Relaxed structures from a DFT study of these cases:
- a 2-atom Zn cluster on bare Si(100), with buckled dimers (p(2×2))
- a single Zn adatom on bare Si(100), with buckled dimers (p(2×2))
- a 3-atom Zn cluster on bare Si(100), with buckled dimers (p(2×2))
- a 4-atom Zn cluster on bare Si(100), with buckled dimers (p(2×2))
- a 5-atom Zn cluster on bare Si(100), with buckled dimers (p(2×2))
- a 6-atom Zn cluster on bare Si(100), with buckled dimers (p(2×2))

They can include metastable forms and reference structures, such as a clean host or a free molecule. Learned potentials proposed many of the starting structures, and made any amorphous part.

A slab (H16Si56Zn5), relaxed in r2SCAN+rVV10 with the first 32 atoms held:
77
Lattice="10.8715 0 0 0 10.8715 0 0 0 27.7" pbc="T T F"
H 0.814 0.798 2.007
H 6.227 0.815 2
H 1.92 1.904 2.007
H 7.338 1.927 2
H 3.515 3.532 2.007
H 8.969 3.509 2
H 4.622 4.638 2.007
H 10.08 4.621 2
H 6.25 6.233 2.007
H 0.791 6.251 2
H 7.356 7.34 2.007
H 1.903 7.362 2
H 3.533 8.945 2
H 8.951 8.968 2.007
H 4.644 10.056 2
H 10.057 10.074 2.007
Si 0 0 2.928
Si 5.436 0 2.928
Si 2.718 2.718 2.928
Si 8.154 2.718 2.928
Si 0 5.436 2.928
Si 5.436 5.436 2.928
Si 2.718 8.154 2.928
Si 8.154 8.154 2.928
Si 4.077 1.359 4.287
Si 9.513 1.359 4.287
Si 1.359 4.077 4.287
Si 6.795 4.077 4.287
Si 4.077 6.795 4.287
Si 9.513 6.795 4.287
Si 1.359 9.513 4.287
Si 6.795 9.513 4.287
Si 10.846 2.74 5.65
Si 8.175 5.414 5.643
Si 0.011 8.142 5.647
Si 5.413 8.18 5.649
Si 2.74 10.852 5.644
Si 8.108 0.046 5.652
Si 5.477 2.677 5.652
Si 2.724 5.43 5.655
Si 1.36 1.356 6.923
Si 4.112 4.041 6.947
Si 6.798 6.794 6.921
Si 9.487 9.538 6.91
Si 1.367 6.787 7.044
Si 6.787 1.366 7.141
Si 9.49 4.064 7.083
Si 4.09 9.537 7.083
Si 10.814 0.042 8.23
Si 8.11 8.212 8.23
Si 2.762 2.657 8.257
Si 5.5 5.391 8.254
Si 0.006 5.43 8.428
Si 2.723 8.15 8.428
Si 5.411 0.011 8.557
Si 8.144 2.742 8.555
Si 1.443 3.976 9.639
Si 4.184 6.714 9.632
Si 9.427 6.89 9.609
Si 1.264 9.599 9.615
Si 9.596 1.325 9.792
Si 6.828 9.43 9.796
Si 3.955 1.387 9.866
Si 6.769 4.197 9.864
Si 8.681 10.345 10.922
Si 0.522 2.236 11.039
Si 4.882 3.273 10.968
Si 3.181 4.982 10.952
Si 5.921 7.628 11.04
Si 10.378 8.645 11.015
Si 2.157 0.4 11.117
Si 7.758 5.996 11.112
Zn 9.914 6.401 12.176
Zn 1.688 6.451 12.248
Zn 3.894 7.768 12.244
Zn 1.776 9.109 12.176
Zn 0.333 4.255 12.25

A slab (H16Si56Zn5), relaxed in r2SCAN+rVV10 with the first 32 atoms held:
77
Lattice="10.8715 0 0 0 10.8715 0 0 0 27.7" pbc="T T F"
H 0.814 0.798 2.007
H 6.227 0.815 2
H 1.92 1.904 2.007
H 7.338 1.927 2
H 3.515 3.532 2.007
H 8.969 3.509 2
H 4.622 4.638 2.007
H 10.08 4.621 2
H 6.25 6.233 2.007
H 0.791 6.251 2
H 7.356 7.34 2.007
H 1.903 7.362 2
H 3.533 8.945 2
H 8.951 8.968 2.007
H 4.644 10.056 2
H 10.057 10.074 2.007
Si 0 0 2.928
Si 5.436 0 2.928
Si 2.718 2.718 2.928
Si 8.154 2.718 2.928
Si 0 5.436 2.928
Si 5.436 5.436 2.928
Si 2.718 8.154 2.928
Si 8.154 8.154 2.928
Si 4.077 1.359 4.287
Si 9.513 1.359 4.287
Si 1.359 4.077 4.287
Si 6.795 4.077 4.287
Si 4.077 6.795 4.287
Si 9.513 6.795 4.287
Si 1.359 9.513 4.287
Si 6.795 9.513 4.287
Si 8.155 0.023 5.647
Si 5.473 2.7 5.648
Si 10.837 2.736 5.646
Si 8.152 5.405 5.648
Si 0.042 8.145 5.643
Si 5.402 8.161 5.645
Si 2.707 5.468 5.652
Si 2.724 10.844 5.652
Si 1.322 1.339 6.931
Si 4.11 4.102 6.923
Si 6.761 6.769 6.94
Si 9.566 9.543 6.932
Si 6.827 1.368 7.074
Si 9.477 4.059 7.074
Si 1.381 6.828 7.085
Si 4.052 9.48 7.075
Si 2.719 2.723 8.159
Si 8.165 8.158 8.151
Si 10.869 0.036 8.356
Si 5.396 5.453 8.358
Si 10.839 5.462 8.392
Si 5.47 10.828 8.389
Si 8.168 2.697 8.55
Si 2.71 8.165 8.572
Si 4.038 1.406 9.546
Si 1.407 4.036 9.563
Si 6.925 9.433 9.612
Si 9.492 6.934 9.656
Si 6.702 4.079 9.831
Si 1.271 9.599 9.84
Si 9.539 1.259 9.886
Si 4.141 6.763 9.888
Si 7.482 6.16 10.548
Si 2.299 0.597 10.944
Si 0.531 2.331 10.956
Si 4.862 3.105 10.974
Si 3.139 4.86 10.958
Si 5.917 7.829 11.098
Si 10.332 8.669 11.083
Si 8.539 10.347 11.144
Zn 4.5 0.876 12.191
Zn 0.97 4.437 12.238
Zn 0.059 6.645 12.185
Zn 6.342 10.193 12.175
Zn 2.747 2.69 12.515

A slab (H16Si56Zn5, net moment 2 μB), relaxed in r2SCAN+rVV10 with the first 32 atoms held:
77
Lattice="10.8715 0 0 0 10.8715 0 0 0 27.7" pbc="T T F"
H 0.814 0.798 2.007
H 6.227 0.815 2
H 1.92 1.904 2.007
H 7.338 1.927 2
H 3.515 3.532 2.007
H 8.969 3.509 2
H 4.622 4.638 2.007
H 10.08 4.621 2
H 6.25 6.233 2.007
H 0.791 6.251 2
H 7.356 7.34 2.007
H 1.903 7.362 2
H 3.533 8.945 2
H 8.951 8.968 2.007
H 4.644 10.056 2
H 10.057 10.074 2.007
Si 0 0 2.928
Si 5.436 0 2.928
Si 2.718 2.718 2.928
Si 8.154 2.718 2.928
Si 0 5.436 2.928
Si 5.436 5.436 2.928
Si 2.718 8.154 2.928
Si 8.154 8.154 2.928
Si 4.077 1.359 4.287
Si 9.513 1.359 4.287
Si 1.359 4.077 4.287
Si 6.795 4.077 4.287
Si 4.077 6.795 4.287
Si 9.513 6.795 4.287
Si 1.359 9.513 4.287
Si 6.795 9.513 4.287
Si 8.108 0.046 5.644
Si 5.477 2.677 5.644
Si 10.845 2.742 5.645
Si 8.175 5.415 5.638
Si 0.011 8.144 5.644
Si 5.412 8.181 5.644
Si 2.739 10.851 5.639
Si 2.723 5.431 5.65
Si 1.359 1.357 6.917
Si 4.114 4.04 6.939
Si 6.798 6.795 6.916
Si 9.484 9.542 6.907
Si 1.366 6.788 7.04
Si 6.788 1.366 7.134
Si 9.488 4.064 7.08
Si 4.09 9.538 7.08
Si 10.81 0.049 8.222
Si 2.768 2.653 8.243
Si 5.501 5.386 8.243
Si 8.105 8.216 8.222
Si 0.003 5.43 8.419
Si 2.724 8.151 8.419
Si 5.415 0.012 8.545
Si 8.143 2.739 8.545
Si 1.445 3.969 9.62
Si 4.186 6.709 9.619
Si 9.418 6.89 9.6
Si 1.264 9.607 9.6
Si 9.6 1.324 9.79
Si 6.83 9.426 9.791
Si 3.958 1.395 9.852
Si 6.76 4.196 9.852
Si 3.164 4.992 10.938
Si 8.692 10.334 10.906
Si 0.527 2.235 11.027
Si 4.869 3.286 10.954
Si 5.919 7.626 11.027
Si 10.389 8.637 10.996
Si 2.165 0.408 11.091
Si 7.746 5.99 11.09
Zn 9.901 6.371 12.149
Zn 1.786 9.124 12.149
Zn 0.415 4.276 12.215
Zn 1.651 6.501 12.219
Zn 3.877 7.733 12.214

A slab (H16Si56Zn5, net moment 2 μB), relaxed in r2SCAN+rVV10 with the first 32 atoms held:
77
Lattice="10.8715 0 0 0 10.8715 0 0 0 27.7" pbc="T T F"
H 0.814 0.798 2.007
H 6.227 0.815 2
H 1.92 1.904 2.007
H 7.338 1.927 2
H 3.515 3.532 2.007
H 8.969 3.509 2
H 4.622 4.638 2.007
H 10.08 4.621 2
H 6.25 6.233 2.007
H 0.791 6.251 2
H 7.356 7.34 2.007
H 1.903 7.362 2
H 3.533 8.945 2
H 8.951 8.968 2.007
H 4.644 10.056 2
H 10.057 10.074 2.007
Si 0 0 2.928
Si 5.436 0 2.928
Si 2.718 2.718 2.928
Si 8.154 2.718 2.928
Si 0 5.436 2.928
Si 5.436 5.436 2.928
Si 2.718 8.154 2.928
Si 8.154 8.154 2.928
Si 4.077 1.359 4.287
Si 9.513 1.359 4.287
Si 1.359 4.077 4.287
Si 6.795 4.077 4.287
Si 4.077 6.795 4.287
Si 9.513 6.795 4.287
Si 1.359 9.513 4.287
Si 6.795 9.513 4.287
Si 8.108 0.046 5.644
Si 5.476 2.677 5.644
Si 10.845 2.742 5.644
Si 8.176 5.414 5.637
Si 0.011 8.143 5.644
Si 5.412 8.181 5.644
Si 2.74 10.851 5.638
Si 2.722 5.432 5.651
Si 1.36 1.356 6.915
Si 4.113 4.04 6.94
Si 6.799 6.795 6.914
Si 9.484 9.541 6.905
Si 1.366 6.788 7.042
Si 6.787 1.366 7.133
Si 9.489 4.065 7.08
Si 4.089 9.538 7.08
Si 10.811 0.046 8.219
Si 2.765 2.654 8.243
Si 5.503 5.387 8.241
Si 8.105 8.215 8.219
Si 0.005 5.43 8.421
Si 2.724 8.151 8.421
Si 5.412 0.012 8.544
Si 8.142 2.74 8.542
Si 1.446 3.969 9.626
Si 4.189 6.711 9.619
Si 9.417 6.891 9.598
Si 1.264 9.609 9.603
Si 9.6 1.325 9.784
Si 6.828 9.426 9.787
Si 3.954 1.391 9.853
Si 6.764 4.199 9.851
Si 4.871 3.284 10.945
Si 3.172 4.99 10.93
Si 8.689 10.337 10.897
Si 0.523 2.235 11.026
Si 5.92 7.628 11.027
Si 10.383 8.64 10.994
Si 2.162 0.406 11.098
Si 7.751 5.992 11.093
Zn 0.347 4.264 12.228
Zn 9.91 6.398 12.155
Zn 1.677 6.463 12.228
Zn 3.885 7.761 12.223
Zn 1.776 9.112 12.153

A slab (H16Si56Zn5), relaxed in r2SCAN+rVV10 with the first 32 atoms held:
77
Lattice="10.8715 0 0 0 10.8715 0 0 0 27.7" pbc="T T F"
H 0.814 0.798 2.007
H 6.227 0.815 2
H 1.92 1.904 2.007
H 7.338 1.927 2
H 3.515 3.532 2.007
H 8.969 3.509 2
H 4.622 4.638 2.007
H 10.08 4.621 2
H 6.25 6.233 2.007
H 0.791 6.251 2
H 7.356 7.34 2.007
H 1.903 7.362 2
H 3.533 8.945 2
H 8.951 8.968 2.007
H 4.644 10.056 2
H 10.057 10.074 2.007
Si 0 0 2.928
Si 5.436 0 2.928
Si 2.718 2.718 2.928
Si 8.154 2.718 2.928
Si 0 5.436 2.928
Si 5.436 5.436 2.928
Si 2.718 8.154 2.928
Si 8.154 8.154 2.928
Si 4.077 1.359 4.287
Si 9.513 1.359 4.287
Si 1.359 4.077 4.287
Si 6.795 4.077 4.287
Si 4.077 6.795 4.287
Si 9.513 6.795 4.287
Si 1.359 9.513 4.287
Si 6.795 9.513 4.287
Si 8.136 0.034 5.65
Si 5.467 2.69 5.64
Si 10.836 2.728 5.643
Si 8.17 5.414 5.639
Si 2.713 5.467 5.643
Si 0.026 8.134 5.639
Si 5.399 8.176 5.649
Si 2.742 10.844 5.64
Si 1.338 1.327 6.913
Si 4.113 4.095 6.913
Si 6.779 6.784 6.917
Si 9.527 9.525 6.917
Si 6.786 1.36 7.101
Si 9.485 4.055 7.074
Si 1.385 6.819 7.074
Si 4.072 9.524 7.101
Si 2.691 2.746 8.142
Si 8.104 8.203 8.183
Si 5.488 5.405 8.288
Si 0.032 10.82 8.288
Si 10.865 5.443 8.394
Si 5.413 0.022 8.509
Si 8.129 2.71 8.525
Si 2.727 8.179 8.526
Si 9.42 6.888 9.547
Si 1.422 4.015 9.619
Si 9.577 1.245 9.711
Si 3.93 1.505 9.665
Si 4.192 6.731 9.712
Si 6.858 9.45 9.755
Si 6.755 4.154 9.87
Si 1.281 9.553 9.87
Si 0.443 2.256 10.905
Si 3.181 4.993 10.905
Si 6.024 7.593 10.917
Si 8.713 10.286 10.917
Si 2.191 0.575 11.029
Si 4.861 3.245 11.028
Si 7.799 5.95 11.032
Si 10.355 8.511 11.032
Zn 9.881 6.431 12.222
Zn 10.554 4.002 12.321
Zn 1.436 5.747 12.325
Zn 3.733 1.702 12.517
Zn 2.068 3.378 13.424

A slab (H16Si56Zn5, net moment 2 μB), relaxed in PBEsol with the first 32 atoms held:
77
Lattice="10.8715 0 0 0 10.8715 0 0 0 27.7" pbc="T T F"
H 0.814 0.798 2.007
H 6.227 0.815 2
H 1.92 1.904 2.007
H 7.338 1.927 2
H 3.515 3.532 2.007
H 8.969 3.509 2
H 4.622 4.638 2.007
H 10.08 4.621 2
H 6.25 6.233 2.007
H 0.791 6.251 2
H 7.356 7.34 2.007
H 1.903 7.362 2
H 3.533 8.945 2
H 8.951 8.968 2.007
H 4.644 10.056 2
H 10.057 10.074 2.007
Si 0 0 2.928
Si 5.436 0 2.928
Si 2.718 2.718 2.928
Si 8.154 2.718 2.928
Si 0 5.436 2.928
Si 5.436 5.436 2.928
Si 2.718 8.154 2.928
Si 8.154 8.154 2.928
Si 4.077 1.359 4.287
Si 9.513 1.359 4.287
Si 1.359 4.077 4.287
Si 6.795 4.077 4.287
Si 4.077 6.795 4.287
Si 9.513 6.795 4.287
Si 1.359 9.513 4.287
Si 6.795 9.513 4.287
Si 8.109 0.046 5.64
Si 5.485 2.669 5.64
Si 10.847 2.739 5.641
Si 2.728 5.426 5.646
Si 8.179 5.41 5.634
Si 0.014 8.14 5.641
Si 5.416 8.179 5.641
Si 2.744 10.847 5.635
Si 1.365 1.354 6.91
Si 4.122 4.034 6.932
Si 6.801 6.79 6.91
Si 9.486 9.54 6.899
Si 1.373 6.783 7.03
Si 6.794 1.361 7.131
Si 9.489 4.057 7.071
Si 4.098 9.537 7.071
Si 10.812 0.045 8.213
Si 2.783 2.644 8.235
Si 5.511 5.372 8.235
Si 8.11 8.214 8.213
Si 0.01 5.42 8.4
Si 2.735 8.145 8.4
Si 5.423 0.007 8.536
Si 8.149 2.733 8.536
Si 1.45 3.966 9.598
Si 4.191 6.706 9.598
Si 9.429 6.877 9.574
Si 1.28 9.599 9.575
Si 9.609 1.323 9.78
Si 3.969 1.387 9.841
Si 6.771 4.188 9.842
Si 6.832 9.418 9.78
Si 4.867 3.29 10.921
Si 3.168 4.988 10.923
Si 8.725 10.303 10.854
Si 0.55 2.222 11.002
Si 5.934 7.605 11.002
Si 10.414 8.613 10.969
Si 2.173 0.399 11.066
Si 7.758 5.984 11.066
Zn 9.912 6.349 12.113
Zn 1.633 6.523 12.14
Zn 1.808 9.117 12.113
Zn 0.472 4.28 12.162
Zn 3.876 7.682 12.162

A slab (H16Si56Zn5), relaxed in rev-vdW-DF2 with the first 32 atoms held:
77
Lattice="10.8715 0 0 0 10.8715 0 0 0 27.7" pbc="T T F"
H 0.814 0.798 2.007
H 6.227 0.815 2
H 1.92 1.904 2.007
H 7.338 1.927 2
H 3.515 3.532 2.007
H 8.969 3.509 2
H 4.622 4.638 2.007
H 10.08 4.621 2
H 6.25 6.233 2.007
H 0.791 6.251 2
H 7.356 7.34 2.007
H 1.903 7.362 2
H 3.533 8.945 2
H 8.951 8.968 2.007
H 4.644 10.056 2
H 10.057 10.074 2.007
Si 0 0 2.928
Si 5.436 0 2.928
Si 2.718 2.718 2.928
Si 8.154 2.718 2.928
Si 0 5.436 2.928
Si 5.436 5.436 2.928
Si 2.718 8.154 2.928
Si 8.154 8.154 2.928
Si 4.077 1.359 4.287
Si 9.513 1.359 4.287
Si 1.359 4.077 4.287
Si 6.795 4.077 4.287
Si 4.077 6.795 4.287
Si 9.513 6.795 4.287
Si 1.359 9.513 4.287
Si 6.795 9.513 4.287
Si 8.178 5.413 5.648
Si 2.742 10.848 5.649
Si 8.11 0.044 5.653
Si 5.477 2.677 5.654
Si 10.848 2.74 5.655
Si 2.723 5.431 5.663
Si 0.015 8.14 5.656
Si 5.414 8.178 5.655
Si 1.363 1.353 6.936
Si 6.801 6.792 6.936
Si 9.486 9.539 6.924
Si 4.115 4.039 6.962
Si 6.79 1.364 7.148
Si 9.494 4.065 7.099
Si 1.369 6.785 7.066
Si 4.09 9.532 7.099
Si 10.816 0.04 8.249
Si 8.114 8.21 8.249
Si 2.769 2.651 8.274
Si 5.503 5.386 8.274
Si 0.008 5.427 8.456
Si 2.727 8.147 8.456
Si 5.418 0.007 8.564
Si 8.147 2.736 8.564
Si 9.428 6.89 9.646
Si 1.265 9.598 9.646
Si 1.447 3.965 9.669
Si 4.189 6.708 9.669
Si 9.594 1.315 9.82
Si 6.84 9.432 9.82
Si 3.968 1.388 9.886
Si 6.767 4.187 9.886
Si 4.886 3.269 11.01
Si 3.179 4.976 10.972
Si 10.394 8.632 11.048
Si 8.688 10.338 10.971
Si 2.169 0.4 11.13
Si 0.528 2.227 11.057
Si 7.755 5.986 11.129
Si 5.928 7.626 11.057
Zn 9.892 6.372 12.295
Zn 1.784 9.135 12.295
Zn 0.344 4.207 12.382
Zn 1.715 6.438 12.351
Zn 3.948 7.808 12.382

A slab (H16Si56Zn5), relaxed in PBEsol with the first 32 atoms held:
77
Lattice="10.8715 0 0 0 10.8715 0 0 0 27.7" pbc="T T F"
H 0.814 0.798 2.007
H 6.227 0.815 2
H 1.92 1.904 2.007
H 7.338 1.927 2
H 3.515 3.532 2.007
H 8.969 3.509 2
H 4.622 4.638 2.007
H 10.08 4.621 2
H 6.25 6.233 2.007
H 0.791 6.251 2
H 7.356 7.34 2.007
H 1.903 7.362 2
H 3.533 8.945 2
H 8.951 8.968 2.007
H 4.644 10.056 2
H 10.057 10.074 2.007
Si 0 0 2.928
Si 5.436 0 2.928
Si 2.718 2.718 2.928
Si 8.154 2.718 2.928
Si 0 5.436 2.928
Si 5.436 5.436 2.928
Si 2.718 8.154 2.928
Si 8.154 8.154 2.928
Si 4.077 1.359 4.287
Si 9.513 1.359 4.287
Si 1.359 4.077 4.287
Si 6.795 4.077 4.287
Si 4.077 6.795 4.287
Si 9.513 6.795 4.287
Si 1.359 9.513 4.287
Si 6.795 9.513 4.287
Si 8.133 0.036 5.646
Si 5.469 2.688 5.636
Si 10.835 2.727 5.639
Si 8.17 5.416 5.637
Si 2.712 5.469 5.638
Si 0.024 8.135 5.638
Si 5.398 8.177 5.647
Si 2.745 10.842 5.636
Si 1.336 1.322 6.903
Si 4.114 4.098 6.903
Si 6.778 6.785 6.914
Si 9.524 9.528 6.914
Si 6.785 1.359 7.094
Si 9.483 4.051 7.065
Si 1.387 6.822 7.066
Si 4.075 9.525 7.095
Si 2.686 2.749 8.123
Si 8.098 8.211 8.182
Si 5.491 5.401 8.282
Si 0.034 10.817 8.284
Si 10.869 5.438 8.375
Si 5.409 0.026 8.501
Si 8.123 2.713 8.513
Si 2.724 8.184 8.514
Si 9.426 6.88 9.518
Si 3.924 1.508 9.647
Si 1.421 4.018 9.604
Si 9.572 1.249 9.69
Si 4.189 6.734 9.69
Si 6.847 9.46 9.754
Si 6.757 4.154 9.857
Si 1.283 9.552 9.859
Si 0.454 2.248 10.875
Si 3.188 4.984 10.88
Si 6.029 7.581 10.883
Si 8.726 10.277 10.88
Si 2.193 0.574 11.014
Si 4.859 3.245 11.003
Si 7.802 5.954 11.002
Si 10.352 8.506 10.998
Zn 9.865 6.442 12.206
Zn 10.538 4.016 12.258
Zn 1.426 5.765 12.26
Zn 3.712 1.724 12.505
Zn 2.037 3.401 13.336

A slab (H16Si56Zn5), relaxed in rev-vdW-DF2 with the first 32 atoms held:
77
Lattice="10.8715 0 0 0 10.8715 0 0 0 27.7" pbc="T T F"
H 0.814 0.798 2.007
H 6.227 0.815 2
H 1.92 1.904 2.007
H 7.338 1.927 2
H 3.515 3.532 2.007
H 8.969 3.509 2
H 4.622 4.638 2.007
H 10.08 4.621 2
H 6.25 6.233 2.007
H 0.791 6.251 2
H 7.356 7.34 2.007
H 1.903 7.362 2
H 3.533 8.945 2
H 8.951 8.968 2.007
H 4.644 10.056 2
H 10.057 10.074 2.007
Si 0 0 2.928
Si 5.436 0 2.928
Si 2.718 2.718 2.928
Si 8.154 2.718 2.928
Si 0 5.436 2.928
Si 5.436 5.436 2.928
Si 2.718 8.154 2.928
Si 8.154 8.154 2.928
Si 4.077 1.359 4.287
Si 9.513 1.359 4.287
Si 1.359 4.077 4.287
Si 6.795 4.077 4.287
Si 4.077 6.795 4.287
Si 9.513 6.795 4.287
Si 1.359 9.513 4.287
Si 6.795 9.513 4.287
Si 5.469 2.689 5.649
Si 2.742 10.843 5.649
Si 8.137 0.033 5.66
Si 10.836 2.728 5.652
Si 8.169 5.417 5.652
Si 2.713 5.467 5.653
Si 0.024 8.134 5.652
Si 5.399 8.175 5.659
Si 1.337 1.326 6.929
Si 4.115 4.095 6.929
Si 6.777 6.786 6.942
Si 9.526 9.526 6.942
Si 6.79 1.361 7.116
Si 9.488 4.057 7.093
Si 1.383 6.817 7.093
Si 4.072 9.521 7.116
Si 2.691 2.746 8.163
Si 8.105 8.202 8.221
Si 5.491 5.399 8.319
Si 0.037 10.817 8.32
Si 10.867 5.441 8.429
Si 5.415 0.021 8.527
Si 8.133 2.712 8.549
Si 2.724 8.175 8.549
Si 9.422 6.884 9.593
Si 9.579 1.249 9.745
Si 3.934 1.5 9.687
Si 1.426 4.012 9.657
Si 4.186 6.728 9.746
Si 6.85 9.459 9.799
Si 6.762 4.15 9.907
Si 1.288 9.547 9.907
Si 0.462 2.247 10.943
Si 3.189 4.976 10.948
Si 6.005 7.604 10.97
Si 8.701 10.307 10.977
Si 2.219 0.562 11.076
Si 4.872 3.219 11.068
Si 7.791 5.958 11.076
Si 10.346 8.52 11.07
Zn 10.532 3.98 12.41
Zn 1.458 5.77 12.413
Zn 9.856 6.453 12.356
Zn 3.773 1.665 12.636
Zn 2.066 3.369 13.613

A slab (H16Si56Zn6), relaxed in r2SCAN+rVV10 with the first 32 atoms held:
78
Lattice="10.8715 0 0 0 10.8715 0 0 0 27.7" pbc="T T F"
H 0.814 0.798 2.007
H 6.227 0.815 2
H 1.92 1.904 2.007
H 7.338 1.927 2
H 3.515 3.532 2.007
H 8.969 3.509 2
H 4.622 4.638 2.007
H 10.08 4.621 2
H 6.25 6.233 2.007
H 0.791 6.251 2
H 7.356 7.34 2.007
H 1.903 7.362 2
H 3.533 8.945 2
H 8.951 8.968 2.007
H 4.644 10.056 2
H 10.057 10.074 2.007
Si 0 0 2.928
Si 5.436 0 2.928
Si 2.718 2.718 2.928
Si 8.154 2.718 2.928
Si 0 5.436 2.928
Si 5.436 5.436 2.928
Si 2.718 8.154 2.928
Si 8.154 8.154 2.928
Si 4.077 1.359 4.287
Si 9.513 1.359 4.287
Si 1.359 4.077 4.287
Si 6.795 4.077 4.287
Si 4.077 6.795 4.287
Si 9.513 6.795 4.287
Si 1.359 9.513 4.287
Si 6.795 9.513 4.287
Si 8.154 0.036 5.644
Si 5.474 2.698 5.641
Si 10.838 2.733 5.648
Si 8.156 5.409 5.641
Si 2.707 5.466 5.648
Si 0.031 8.148 5.641
Si 5.396 8.158 5.643
Si 2.734 10.838 5.641
Si 1.335 1.324 6.92
Si 4.116 4.097 6.92
Si 6.755 6.763 6.931
Si 9.548 9.549 6.931
Si 6.838 1.389 7.079
Si 9.485 4.072 7.074
Si 1.367 6.819 7.074
Si 4.044 9.473 7.079
Si 2.701 2.736 8.146
Si 8.14 8.168 8.138
Si 5.441 5.4 8.34
Si 0.036 10.868 8.34
Si 10.813 5.494 8.401
Si 5.473 10.834 8.361
Si 8.165 2.745 8.561
Si 2.691 8.143 8.56
Si 4.035 1.4 9.515
Si 1.394 4.041 9.56
Si 9.374 6.932 9.634
Si 6.883 9.425 9.625
Si 9.607 1.294 9.81
Si 4.143 6.702 9.809
Si 6.788 4.209 9.894
Si 1.228 9.521 9.894
Si 2.305 0.547 10.902
Si 4.889 3.131 10.899
Si 0.564 2.324 10.977
Si 3.111 4.874 10.974
Si 5.955 7.679 10.975
Si 8.628 10.354 10.976
Si 7.759 6.002 11.175
Si 10.306 8.549 11.173
Zn 6.808 0.429 12.138
Zn 5.006 9.499 12.138
Zn 4.384 1.05 12.185
Zn 0.829 4.596 12.163
Zn 10.001 6.311 12.198
Zn 2.631 2.823 12.484

A slab (H16Si56Zn6), relaxed in r2SCAN+rVV10 with the first 32 atoms held:
78
Lattice="10.8715 0 0 0 10.8715 0 0 0 27.7" pbc="T T F"
H 0.814 0.798 2.007
H 6.227 0.815 2
H 1.92 1.904 2.007
H 7.338 1.927 2
H 3.515 3.532 2.007
H 8.969 3.509 2
H 4.622 4.638 2.007
H 10.08 4.621 2
H 6.25 6.233 2.007
H 0.791 6.251 2
H 7.356 7.34 2.007
H 1.903 7.362 2
H 3.533 8.945 2
H 8.951 8.968 2.007
H 4.644 10.056 2
H 10.057 10.074 2.007
Si 0 0 2.928
Si 5.436 0 2.928
Si 2.718 2.718 2.928
Si 8.154 2.718 2.928
Si 0 5.436 2.928
Si 5.436 5.436 2.928
Si 2.718 8.154 2.928
Si 8.154 8.154 2.928
Si 4.077 1.359 4.287
Si 9.513 1.359 4.287
Si 1.359 4.077 4.287
Si 6.795 4.077 4.287
Si 4.077 6.795 4.287
Si 9.513 6.795 4.287
Si 1.359 9.513 4.287
Si 6.795 9.513 4.287
Si 8.109 0.045 5.642
Si 5.479 2.675 5.644
Si 10.844 2.747 5.642
Si 8.175 5.414 5.641
Si 0.011 8.143 5.645
Si 5.407 8.181 5.642
Si 2.74 10.851 5.641
Si 2.721 5.433 5.652
Si 1.36 1.365 6.91
Si 4.115 4.038 6.937
Si 6.789 6.795 6.91
Si 9.482 9.543 6.904
Si 1.365 6.789 7.048
Si 6.79 1.364 7.135
Si 9.49 4.064 7.086
Si 4.09 9.536 7.086
Si 10.815 0.054 8.209
Si 2.769 2.656 8.244
Si 5.498 5.386 8.244
Si 8.1 8.21 8.209
Si 0.004 5.429 8.431
Si 2.725 8.15 8.431
Si 5.422 0.007 8.55
Si 8.147 2.732 8.55
Si 1.456 3.971 9.631
Si 4.183 6.698 9.63
Si 9.414 6.902 9.589
Si 1.252 9.612 9.59
Si 9.599 1.308 9.794
Si 6.846 9.427 9.795
Si 3.961 1.39 9.853
Si 6.764 4.193 9.853
Si 4.866 3.288 10.946
Si 8.718 10.308 10.925
Si 0.529 2.233 11.018
Si 3.162 4.993 10.969
Si 5.922 7.625 11.018
Si 10.419 8.607 10.959
Si 2.16 0.396 11.081
Si 7.758 5.994 11.081
Zn 0.433 4.262 12.234
Zn 9.901 6.362 12.213
Zn 3.892 7.719 12.234
Zn 1.794 9.124 12.213
Zn 1.699 6.455 12.389
Zn 0.327 7.822 14.095

A slab (H16Si56Zn6), relaxed in r2SCAN+rVV10 with the first 32 atoms held:
78
Lattice="10.8715 0 0 0 10.8715 0 0 0 27.7" pbc="T T F"
H 0.814 0.798 2.007
H 6.227 0.815 2
H 1.92 1.904 2.007
H 7.338 1.927 2
H 3.515 3.532 2.007
H 8.969 3.509 2
H 4.622 4.638 2.007
H 10.08 4.621 2
H 6.25 6.233 2.007
H 0.791 6.251 2
H 7.356 7.34 2.007
H 1.903 7.362 2
H 3.533 8.945 2
H 8.951 8.968 2.007
H 4.644 10.056 2
H 10.057 10.074 2.007
Si 0 0 2.928
Si 5.436 0 2.928
Si 2.718 2.718 2.928
Si 8.154 2.718 2.928
Si 0 5.436 2.928
Si 5.436 5.436 2.928
Si 2.718 8.154 2.928
Si 8.154 8.154 2.928
Si 4.077 1.359 4.287
Si 9.513 1.359 4.287
Si 1.359 4.077 4.287
Si 6.795 4.077 4.287
Si 4.077 6.795 4.287
Si 9.513 6.795 4.287
Si 1.359 9.513 4.287
Si 6.795 9.513 4.287
Si 2.751 0.001 5.646
Si 8.129 0.002 5.644
Si 5.457 2.674 5.638
Si 10.861 2.754 5.645
Si 2.681 5.45 5.646
Si 8.189 5.427 5.644
Si 0.007 8.115 5.64
Si 5.419 8.19 5.644
Si 1.385 1.393 6.935
Si 4.051 4.035 6.902
Si 6.829 6.833 6.915
Si 9.474 9.458 6.931
Si 6.787 1.33 7.078
Si 9.542 4.102 7.083
Si 1.322 6.778 7.085
Si 4.099 9.552 7.081
Si 5.439 5.429 8.107
Si 10.87 10.854 8.143
Si 2.695 2.763 8.344
Si 8.188 2.693 8.399
Si 2.701 8.18 8.388
Si 8.115 8.16 8.357
Si 10.849 5.454 8.573
Si 5.462 10.864 8.557
Si 6.737 4.144 9.55
Si 4.15 6.726 9.51
Si 9.598 1.224 9.61
Si 1.223 9.535 9.655
Si 4.066 1.469 9.832
Si 1.392 4.021 9.879
Si 9.408 6.885 9.86
Si 6.891 9.476 9.901
Si 1.978 0.695 10.522
Si 3.279 5.061 10.937
Si 5.026 3.326 10.966
Si 7.52 5.881 10.97
Si 5.785 7.625 10.963
Si 0.324 2.255 11.086
Si 10.371 8.692 11.082
Si 8.684 10.475 11.14
Zn 8.839 1.817 12.153
Zn 7.294 3.665 12.176
Zn 3.715 7.201 12.258
Zn 1.459 8.028 12.275
Zn 5.401 5.314 12.593
Zn 4.223 6.462 14.625
